DFT results

We ran LDA on cubic Zn3O4 (zinc oxide) (Fd-3m) and found that its D(E) averaged from about 0.4 eV below to about 0.4 eV above E_F is 0.807 states/eV per atom.
When cubic NbCo intermetallic (Pm-3m) (+1% uniaxial deformation along [111]) is calculated with rSCAN, the D(E) averaged from about 0.4 eV below to about 0.4 eV above E_F is 0.567 states/eV per atom and the max. atomic spin moment m_s is 1.578 μB.
When tetragonal BaMnZn2 intermetallic (P4/mmm) (non-spin-polarized) is calculated with GGA-PBEsol, the D(E) averaged from about 0.4 eV below to about 0.4 eV above E_F is 1.501 states/eV per atom and the ΔE vs. FM start is 937.4 meV per Mn atom.
We ran LDA on rhombohedral VMn3O8 (vanadium manganese oxide) (R-3m) and found that its D(E) averaged from about 0.4 eV below to about 0.4 eV above E_F is 0.363 states/eV per atom and its max. atomic spin moment m_s is 2.703 μB.
We ran PBE+D3(BJ) on monoclinic NbRe3S4Se4 (Pm) and found that its D(E) averaged from about 0.4 eV below to about 0.4 eV above E_F is 0.214 states/eV per atom.
When PtSi (Pnma) (on the lattice of NiSi) is calculated with GGA-PBE, the D(E) averaged from about 0.4 eV below to about 0.4 eV above E_F is 0.211 states/eV per atom.
We ran r²SCAN on monoclinic Hf2ZrCN2 (C2) (C2 ordering) and found that its D(E) averaged from about 0.4 eV below to about 0.4 eV above E_F is 0.254 states/eV per atom.
When Ta2Si4CGe5 (P3m1) is calculated with revPBE, the D(E) averaged from about 0.4 eV below to about 0.4 eV above E_F is 0.557 states/eV per atom.
We ran r²SCAN on rhombohedral Al4Hf3C6 (aluminum hafnium carbide) (R-3m) (remark: doubtful: the k-mesh, or the interpolation on it, may be too coarse) and found that its D(E) averaged from about 0.4 eV below to about 0.4 eV above E_F is 0.129 states/eV per atom.
When PtPdNi2Si4 (Pm) is calculated with GGA-PBE, the D(E) averaged from about 0.4 eV below to about 0.4 eV above E_F is 0.276 states/eV per atom.
We ran PBE+D3(BJ) on hexagonal NbMo2PtS8 (niobium molybdenum platinum sulfide) (P-6m2) and found that its D(E) averaged from about 0.4 eV below to about 0.4 eV above E_F is 0.421 states/eV per atom.
We ran rev-vdW-DF2 on trigonal ordered NbS0.25Se1.75 (P3m1) (remark: doubtful) and found that its D(E) averaged from about 0.4 eV below to about 0.4 eV above E_F is 0.698 states/eV per atom.